First-principles data

With r²SCAN + T-matrix and Boltzmann transport, we obtain for Sc on Si's site in β-Si3N4 (P63/m) (charge -1, no free-carrier scattering, averaged over directions) (remark: this method missed its lab check on dopants that give free carriers; the defect's scattering is probably a little low; this method makes the pure crystal's conductivity far too high; a defect's relative effect may be much too large) a defect concentration for a 10% reduction in lattice thermal conductivity at 300 K of 3.5e+18 cm⁻³ and a defect concentration for a 50% reduction in lattice thermal conductivity at 300 K of 5.3e+19 cm⁻³.
With PBEsol on rescaled r²SCAN geometries, we obtain for a free-standing 5.06 nm thick (110) film of Cu (Fm-3m) (40 atomic layers) a density of states at the Fermi level of 0.314 states/(eV atom).
With harmonic transition-state theory on r²SCAN+rVV10//rev-vdW-DF2, we obtain for the reaction tmm* → CH2C(CH)CH2* + H* on Si-terminated tetragonal WSi2(112) (tmm: trimethylenemethane) (remark: the same calculation in rev-vdW-DF2 missed its lab check on barriers) a 200 °C forward rate constant, log10(k/s⁻¹) of 0.7, a 300 °C forward rate constant, log10(k/s⁻¹) of 2.8, a 400 °C forward rate constant, log10(k/s⁻¹) of 4.3 and a log10 kb (s⁻¹ per site, unit coverages) at 300 °C of 2.7.
Calculations on the aqueous-phase hydrolysis of the Ge-Si linkage by water in the GeHF2-SiH3 cluster representing SiGe (+3 explicit H2O, pure H2O, associative) with r²SCAN-D4/SMD//B3LYP-D4 (remark: this method missed its lab check; ωB97M-V's barriers for Ge and SiGe are far above those from measured etch rates) yield an effective activation Gibbs energy at 25 °C (maximum rise above the lowest preceding minimum, reactants included) of 150.5 kJ/mol and a log10 of the reaction rate per bond in 1/s from the Eyring equation for pure water at 25 °C of -13.6.
Calculations on the reaction Si2H6(g) → SiH3* + SiH3* (dissociative adsorption; SiH3 goes to the C atom and SiH3 to the Si atom) at an atom of a step's edge and a top atom bonded to it (bare Si and bare C) on 4H-SiC(000-1) with bilayer-height steps and H termination away from the reaction site (in-plane supercell area 2.62 nm²) with transition-state theory on ωB97M-V//r²SCAN+rVV10 (remark: r2SCAN+rVV10 missed its lab check on barriers) yield a log10 of the gas-surface reaction rate in s⁻¹ per free site at a reactant gas pressure of 1 Torr and 1100 °C of 3.2, a log10 of the gas-surface reaction rate in s⁻¹ per free site at a reactant gas pressure of 1 Torr and 1350 °C of 2.9 and a log10 of the gas-surface reaction rate in s⁻¹ per free site at a reactant gas pressure of 1 Torr and 1600 °C of 2.8.
With transition-state theory on ωB97M-V//r²SCAN+rVV10, we obtain for the reaction O-H* + Ru(EtCp)2 → O-Ru(EtCp)* + EtCpH (Ru(EtCp)2 = bis(ethylcyclopentadienyl)ruthenium) at a full inhibitor layer of aniline (bound by aniline + OH* → C6H6N* + H2O; 2.3 per nm²) on hydroxylated monoclinic ZrO2(-111) facet bearing 4.5 bridging OH groups per square nanometer (lateral cell area 1.33 nm², under 10 Pa of gas) (remark: not checked against measurements; from a constrained structure, not a true saddle; with estimated vibrations) a log10 of the net rate per site in s⁻¹ at 150 °C, ignoring competing reactions of -15.9, a log10 of the net rate per site in s⁻¹ at 250 °C, ignoring competing reactions of -13.2 and a log10 of the net rate per site in s⁻¹ at 350 °C, ignoring competing reactions of -11.4.
With r2SCAN, we obtain for gallium-doped wurtzite Al0.75Sc0.25N (16.7% of cation sites) ((0001) film, +2% biaxial strain, one Al28Sc12Ga8N48 SQS) (remark: the same calculation in r2SCAN+rVV10 missed its lab check) an electromechanical coupling coefficient k_t² of 19.9 %.
Calculations on the etch step (*O)3SiF + PF5(g) → (*O)2SiF2 + *OPF4 (PF5 breaking the Si-O back bond) on α-cristobalite SiO2(101) surface with 4.9 single silanols/nm² (A_cell = 1.63 nm²) with HSE06-D3(BJ)//r²SCAN+rVV10 (remark: r2SCAN+rVV10 missed its lab check on barriers) yield an activation energy Ea with respect to the adsorbed reactant state of 1.23 eV, a transition-state energy minus the sum of the isolated reactant energies of 0.95 eV, a back-reaction barrier of 0.38 eV and an effective activation energy Ea,eff (greatest rise from any state to any later state) of 1.23 eV.